Simulation summary

At the SCAN level, cadmium telluride (+2.4% (001) biaxial strain, out-of-plane dimension fixed) shows an energy relative to the unstrained structure of 10.12 meV atom⁻¹ and an average of the two in-plane principal stresses (tension taken as positive) of 1.886 GPa.

At the PBEsol level, YSc₄N₅ [Immm] (shear strain of +3% between the [100] and [010] directions) shows an energy relative to the unstrained structure of 5.132 meV atom⁻¹ and a τ_shear of 4.634 GPa.

According to MACE-MPA-0 (machine-learned potential), Nb₂CuCo [P4/mmm] (-3% axial strain along [110] at fixed cross-section) has an energy relative to the unstrained structure of 8.619 meV atom⁻¹ and an applied uniaxial stress (σ > 0 for tension) of -6.443 GPa.

According to MACE-MPA-0+D3(BJ) (machine-learned potential), CdInAlO₄ [R3m] (biaxially strained by +0.8% in the (112̄0) plane) has an energy relative to the unstrained structure of 1.186 meV atom⁻¹ and an average of the two in-plane principal stresses (tension taken as positive) of 1.911 GPa.

At the PET-OMAD-S (machine-learned potential) level, tetragonal WO3 [P4/ncc] (+1.5% biaxial strain in the (100) plane) shows an energy relative to the unstrained structure of 3.458 meV atom⁻¹ and an average of the two in-plane principal stresses (tension taken as positive) of 2.642 GPa.

At the PET-OMat-S (machine-learned potential) level, WP2 [C2/m] (-2.25% uniaxial strain along [100], other dimensions held) shows an energy relative to the unstrained structure of 8.640 meV atom⁻¹ and an applied uniaxial stress (σ > 0 for tension) of -8.566 GPa.

At the r2SCAN level, Ag3Al5 [P4/mmm] (+3% biaxial strain in the (001) plane, other dimensions held) (remark: doubtful) shows an energy relative to the unstrained structure of 20.46 meV atom⁻¹.

According to PET-OMat-S (machine-learned potential), In₂AlPAs₂ [Imm2] (shear strain of +3% between the [010] and [001] directions) has an energy relative to the unstrained structure of 3.070 meV atom⁻¹ and a τ_shear of 1.248 GPa.

According to PET-OMat-S (machine-learned potential), In₄GaAs₂Sb₃ [R3m] (biaxially strained by +3% in the (001) plane) has an energy relative to the unstrained structure of 15.40 meV atom⁻¹ and an average of the two in-plane principal stresses (tension taken as positive) of 2.385 GPa.

According to PET-MAD-S 1.6 (machine-learned potential), Ti₃Nb₂N₅ [Immm] (biaxially strained by +1% in the (001) plane) has an energy relative to the unstrained structure of 2.777 meV atom⁻¹ and an average of the two in-plane principal stresses (tension taken as positive) of 4.401 GPa.

According to MACE-MPA-0 (machine-learned potential), a free-standing 2D crystal of Sn₂TeSSe₂ (in-plane εxx = εyy = -0.75%) has an energy relative to the unstrained structure of 1.062 meV atom⁻¹ and an average in-plane stress σ2D (+ tensile, − compressive) of -0.526 N/m.

At the PBEsol level, γ-silicon nitride (+1.5% (001) biaxial strain, out-of-plane dimension fixed) shows an energy relative to the unstrained structure of 8.199 meV atom⁻¹ and an average of the two in-plane principal stresses (tension taken as positive) of 10.17 GPa.

At the PBEsol level, SiGe [P3m1] (biaxially strained by +2.4% in the (0001) plane) shows an energy relative to the unstrained structure of 14.16 meV atom⁻¹ and an average of the two in-plane principal stresses (tension taken as positive) of 4.243 GPa.

According to PET-MAD-S 1.6 (machine-learned potential), stannite copper cadmium tin selenide (biaxially strained by -0.5% in the (001) plane) has an energy relative to the unstrained structure of 0.211 meV atom⁻¹ and an average of the two in-plane principal stresses (tension taken as positive) of -0.276 GPa.

According to PBE, lead metagermanate [Cm] (+2% axial strain along [100] at fixed cross-section) has an energy relative to the unstrained structure of 0.580 meV atom⁻¹ and an applied uniaxial stress (σ > 0 for tension) of 0.551 GPa.

According to PET-OMat-S (machine-learned potential), In₂GaS₃ [Immm] (biaxially strained by -1.5% in the (001) plane) has an energy relative to the unstrained structure of 2.714 meV atom⁻¹ and an average of the two in-plane principal stresses (tension taken as positive) of -1.360 GPa.

According to r2SCAN, ideal β-cristobalite silicon dioxide (+1.2% strain applied along the [001] axis) has an energy relative to the unstrained structure of 0.642 meV atom⁻¹ and an applied uniaxial stress (σ > 0 for tension) of 1.090 GPa.

According to LDA, Sn2SSe [Amm2] (-1% biaxial strain in the (001) plane) has an energy relative to the unstrained structure of 2.071 meV atom⁻¹ and an average of the two in-plane principal stresses (tension taken as positive) of -1.351 GPa.

At the GFN1-xTB (tight binding) level, InAlPAs [P3m1] (biaxially strained by +1% in the (0001) plane) shows an energy relative to the unstrained structure of 1.769 meV atom⁻¹ and an average of the two in-plane principal stresses (tension taken as positive) of 1.245 GPa.

According to Stillinger-Weber (force field), Zn4SSe2Te [I-4] (+2.25% uniaxial strain along [100]) has an energy relative to the unstrained structure of 2.584 meV atom⁻¹ and an applied uniaxial stress (σ > 0 for tension) of 1.579 GPa.

At the PBEsol level, HfTiGe₂ [Pmma] (-3.6% axial strain along [001] at fixed cross-section) (remark: doubtful) shows an energy relative to the unstrained structure of 10.37 meV atom⁻¹.

According to rev-vdW-DF2, ZnPbO₂ [P4mm] (-2% strain applied along the [100] axis) has an energy relative to the unstrained structure of 0.142 meV atom⁻¹ and an applied uniaxial stress (σ > 0 for tension) of -0.158 GPa.

According to PBE, KNbS₃ [R3m] (+0.75% strain applied along the [0001] axis) has an energy relative to the unstrained structure of 0.136 meV atom⁻¹ and an applied uniaxial stress (σ > 0 for tension) of 0.386 GPa.

According to revPBE, Sr₄As₂O [I4/mmm] (-1.5% strain applied along the [110] axis) has an energy relative to the unstrained structure of 1.585 meV atom⁻¹ and an applied uniaxial stress (σ > 0 for tension) of -1.202 GPa.